Calculated properties

compound; system; method; remark; log10 θeq of the intact molecule at 250 °C, neglecting reactions
a-HfO2 (6.7 OH/nm²); "tris(cyclopentadienyl)lanthanum adsorbed on a full inhibitor layer of butanethiol (bound by BuSH + OH* → C4H9S* + H2O; 3.3 per nm²), 10 Pa gas pressure, 1.19 nm² cell"; transition-state theory on ωB97M-V//r2SCAN+rVV10; "not checked against measurements; one patch of a glass that a learned potential made; with estimated vibrations"; -0.8